We ran DFT-r2SCAN on HfGaSn2 (space group #139) and found that its average DOS within approximately ±0.4 eV of the Fermi level is 0.557 states/eV per atom.

We ran LAK on Ru2Al3 (space group #139) and found that its average DOS within approximately ±0.4 eV of the Fermi level is 0.268 states/eV per atom.

We ran WC on NbTiWCo (space group #99) and found that its average DOS within approximately ±0.4 eV of the Fermi level is 0.926 states/eV per atom.

We ran DFT-r2SCAN on Sc2NiPd (space group #123) (4 + 4 superlattice) and found that its average DOS within approximately ±0.4 eV of the Fermi level is 0.627 states/eV per atom.

When U2CuNiP4 (space group #11) (2 + 2 superlattice) is calculated with DFT-PBEsol, the average DOS within approximately ±0.4 eV of the Fermi level is 1.318 states/eV per atom, the spin polarization near the Fermi level is 60.56 % and the maximum local spin moment is 1.404 Bohr magnetons.

We ran TM on Ni3Cu (space group C2/m) and found that its average DOS within approximately ±0.4 eV of the Fermi level is 1.137 states/eV per atom, its spin polarization near the Fermi level is -59.18 % and its maximum local spin moment is 0.567 Bohr magnetons.

When Ti6TeS (space group Amm2) (1 + 1 superlattice) is calculated with DFT (LDA), the average DOS within approximately ±0.4 eV of the Fermi level is 0.965 states/eV per atom.

When VC (space group #194) is calculated with DFT-PBEsol, the average DOS within approximately ±0.4 eV of the Fermi level is 0.768 states/eV per atom, the maximum local spin moment is 0.004 Bohr magnetons and the spin polarization near the Fermi level is 2.01 %.

We ran DFT-r2SCAN on Ni2In-type Zr2Al and found that its average DOS within approximately ±0.4 eV of the Fermi level is 0.872 states/eV per atom.

We ran DFT-HSE06 on Ni2GaSiGe2 (space group P1) and found that its average DOS within approximately ±0.4 eV of the Fermi level is 0.196 states/eV per atom.

We ran MS-PBEl on Ru3AsP (space group #156) (1 + 1 superlattice) and found that its average DOS within approximately ±0.4 eV of the Fermi level is 0.616 states/eV per atom.

We ran DFT-HSE06 on Cu3In (space group #59) and found that its average DOS within approximately ±0.4 eV of the Fermi level is 0.262 states/eV per atom.

When TaNb2SiGe (space group Cmmm) (2 + 2 superlattice) is calculated with DFT (LDA), the average DOS within approximately ±0.4 eV of the Fermi level is 0.553 states/eV per atom.

When HfZrNi2Si2Ge2 (space group #25) (1 + 1 superlattice) is calculated with HSE12, the average DOS within approximately ±0.4 eV of the Fermi level is 0.388 states/eV per atom.

When HfMoTa2O8 (space group #10) (2 + 2 superlattice) is calculated with DFT (LDA), the average DOS within approximately ±0.4 eV of the Fermi level is 0.232 states/eV per atom.

We ran optPBE-vdW on MoWBC2 (space group Imm2) (3 + 3 superlattice) and found that its average DOS within approximately ±0.4 eV of the Fermi level is 0.477 states/eV per atom.

We ran mTASK on LaRhPdBiAs (space group #129) and found that its average DOS within approximately ±0.4 eV of the Fermi level is 0.361 states/eV per atom.

When Sn6TeSe (space group Pmmm) (1 + 1 superlattice) is calculated with DFT-PBEsol (remark: doubtful), the average DOS within approximately ±0.4 eV of the Fermi level is 0.457 states/eV per atom.

We ran DFT (LDA) on MnCoN2 (space group #115) (2 + 2 superlattice) and found that its average DOS within approximately ±0.4 eV of the Fermi level is 0.782 states/eV per atom.

When Nb3Co (space group #223) is calculated with WC, the average DOS within approximately ±0.4 eV of the Fermi level is 1.041 states/eV per atom.

When MgTaPtAu (space group #123) (2 + 2 superlattice) is calculated with DFT-r2SCAN, the average DOS within approximately ±0.4 eV of the Fermi level is 0.519 states/eV per atom.

When MoWB2O8 (space group #81) (1 + 1 superlattice) is calculated with rSCAN, the average DOS within approximately ±0.4 eV of the Fermi level is 0.239 states/eV per atom, the spin polarization near the Fermi level is 79.35 % and the maximum local spin moment is 1.399 Bohr magnetons.

When Cu3FeS4 (space group #215) is calculated with DFT-r2SCAN, the average DOS within approximately ±0.4 eV of the Fermi level is 0.464 states/eV per atom, the spin polarization near the Fermi level is 76.36 %, the VRH shear modulus G is 23.15 GPa, the VRH Young's modulus is 59.02 GPa, the C11 is 81.31 GPa and the C12 is 24.84 GPa.

When Sr2LiAgIn4Sn2 (space group Amm2) (1 + 1 superlattice) is calculated with TASK, the average DOS within approximately ±0.4 eV of the Fermi level is 0.168 states/eV per atom.

We ran DFT-r2SCAN on Ta8CuAuGa2 (space group #90) (2 + 2 superlattice) and found that its average DOS within approximately ±0.4 eV of the Fermi level is 0.620 states/eV per atom.

When Rh3Pt (space group #139) is calculated with LDA (VWN), the average DOS within approximately ±0.4 eV of the Fermi level is 1.529 states/eV per atom.

When Sc2C (space group Fd-3m) is calculated with DFT-PBEsol, the average DOS within approximately ±0.4 eV of the Fermi level is 0.799 states/eV per atom.

We ran DFT (LDA) on Nb5V5Pd2 (space group #47) (1 + 1 superlattice) and found that its average DOS within approximately ±0.4 eV of the Fermi level is 1.188 states/eV per atom.

We ran DFT-PBEsol on HgBiAs (space group #160) and found that its average DOS within approximately ±0.4 eV of the Fermi level is 0.329 states/eV per atom.

We ran DFT-PBEsol on YSiGe (space group #13) (2 + 2 superlattice) and found that its average DOS within approximately ±0.4 eV of the Fermi level is 0.369 states/eV per atom.

When CaCoRuSiGe (space group P4mm) (2 + 2 superlattice) is calculated with DFT-PBEsol, the average DOS within approximately ±0.4 eV of the Fermi level is 0.655 states/eV per atom.

When MnFeNi4GaSi (space group #123) (3 + 3 superlattice) is calculated with DFT-r2SCAN (remark: doubtful: it relaxed to a cell whose proportions differ from the given one's by over 8%), the average DOS within approximately ±0.4 eV of the Fermi level is 0.584 states/eV per atom, the spin polarization near the Fermi level is -38.31 % and the maximum local spin moment is 3.785 Bohr magnetons.